Calculated properties

Task: estimate the DFT-LDA result for Li4PbSb2 (space group R-3m, No. 166).
Answer: m_e* 0.21 m0

Q: What does r2SCAN meta-GGA give for Cl3IPbTl2 (space group Cm, No. 8) (remark: doubtful: it relaxed to a cell whose proportions differ from the given one's by over 8%)?
A: The m_e* is 0.59 m0.

Q: What does vdW-DF3-opt1 give for Na2PdClBr3 (space group Amm2)?
A: The m_e* is 0.54 m0.

Task: estimate the GAM result for MgSr4Te5 (space group R-3m, No. 166) (remark: doubtful).
Answer: m_e* 0.21 m0

Task: estimate the BEEF-vdW result for AuCsS2 (space group P4/mbm, No. 127).
Answer: m_e* 0.70 m0

Task: estimate the MS-B86bl result for BaPb2Te3 (space group P-3m1, No. 164).
Answer: m_e* 0.20 m0

Q: What does HSE06 hybrid DFT give for Al2As4In3P (space group R3m, No. 160)?
A: The m_e* is 0.08 m0.

Task: estimate the r2SCAN+D3(BJ)-ATM result for Li2O6TeTi (space group R3, No. 146) (remark: doubtful).
Answer: m_e* 1.25 m0

Q: What does rev-vdW-DF2 give for AsBa2SbZn (space group P21/m, No. 11) (remark: doubtful: the gap is so narrow that the bands may be inverted)?
A: The m_e* is 0.23 m0.

Q: What does r2SCAN+D3(BJ) give for ordered GaI0.5Br1.5 (space group Cm, No. 8)?
A: The m_e* is 0.41 m0.

Task: estimate the SCAN+rVV10 result for Li2ScO6Cl (space group R-3).
Answer: m_e* 1.13 m0

Q: What does rSCAN give for As4BeMgSn2 (space group I-4, No. 82) (remark: doubtful)?
A: The m_e* is 0.09 m0.

Task: estimate the r2SCAN meta-GGA result for Cu2NiO4Si (space group P2/m, No. 10).
Answer: m_e* 0.73 m0

Q: What does r2SCAN meta-GGA give for CdPb3Se3Te (space group R3m, No. 160)?
A: The m_e* is 0.21 m0.

Q: What does r2SCAN+D4 give for BaO4Sb2 (space group R-3m, No. 166)?
A: The m_e* is 1.47 m0.

Task: estimate the r2SCAN+rVV10 result for S6SeTeW4 (space group Cm, No. 8).
Answer: m_e* 0.54 m0

Task: estimate the r2SCAN+D3(BJ)-ATM result for In2O7Ti2 (space group C2/m, No. 12) (remark: doubtful).
Answer: m_e* 0.89 m0

Q: What does OFR2 give for MgLi2SiTe4 (space group I-42m)?
A: The m_e* is 0.38 m0.

Q: What does MS0 give for AlBaGaPo4 (space group I222, No. 23)?
A: The m_e* is 0.24 m0.

Q: What does OFR2 give for AlCaHfIr (space group F-43m, No. 216)?
A: The m_e* is 0.86 m0.

Q: What does r2SCAN meta-GGA give for O8Se3Te (space group C2, No. 5) (remark: doubtful)?
A: The m_e* is 1.97 m0.

Task: estimate the r2SCAN meta-GGA result for Ag2AuF6Li3 (space group C2/m, No. 12).
Answer: m_e* 1.20 m0

Q: What does DFT (PBEsol) give for ordered ZnS0.2Te0.8 (space group R3m, No. 160)?
A: The m_e* is 0.11 m0.

Task: estimate the r2SCAN meta-GGA result for AlN3Sc2 (space group P2/m, No. 10).
Answer: m_e* 0.28 m0

Task: estimate the rev-vdW-DF2 result for Ag2AlGaS2Te2 (space group P1, No. 1).
Answer: m_e* 0.11 m0

Task: estimate the HSE06 hybrid DFT result for Al3AsPSb (space group P3m1, No. 156).
Answer: m_e* 0.33 m0

Q: What does WC give for N2OSr3Zn (space group P4/mmm, No. 123) (remark: doubtful)?
A: The m_e* is 0.55 m0.

Q: What does DFT (PBEsol) give for Be2MgTe5Zn2 (space group R3m, No. 160) (remark: doubtful)?
A: The m_e* is 0.14 m0.

Q: What does DFT-LDA give for CaMoS4 (space group I41/a, No. 88)?
A: The m_e* is 0.84 m0.

Task: estimate the DFT (PBEsol) result for As2AuK4Rb (space group R-3m, No. 166).
Answer: m_e* 0.21 m0

Task: estimate the r2SCAN+rVV10 result for CoKTe2 (space group R3m, No. 160) (remark: doubtful).
Answer: m_e* 0.35 m0

Q: What does WC give for HgSTeZn (space group I212121, No. 24) (remark: doubtful: the gap is so narrow that the bands may be inverted)?
A: The m_e* is 0.03 m0.